Simulation summary

1. gaseous SiMe2F2⁺, doublet, cation of: difluorodimethylsilane: ωB97X-D3(BJ) F–Si–F angle 112 °